compound, space group, theory, result
Y4ZnGe3, Pmm2, r2SCAN, occupation n_4p per Ge atom 3.1; centre of gravity of the occupied Ge 4p states with respect to the Fermi energy -2.58 eV
Ca8In2Ge, C2/m, r2SCAN, ρλ along the worst axis 58.6 ×10⁻¹⁶ Ω m²; transport spin polarization Pt 65 %
Mg4Au5In, P4/mmm, r2SCAN, Au 5d partial density of states at the Fermi level per eV per Au atom 0.051; In 5s partial density of states at the Fermi level per eV per In atom 0.17; In 5p partial density of states at the Fermi level per eV per In atom 0.34
NaZrVO5, C2/c, r²SCAN+SOC, hole-band spin splitting 0.00 meV; valence-band linear Rashba/Dresselhaus spin-splitting coefficient 0.00 eV Å; spin splitting of the conduction band 0.00 meV; linear spin-splitting coefficient of the conduction band 0.00 eV Å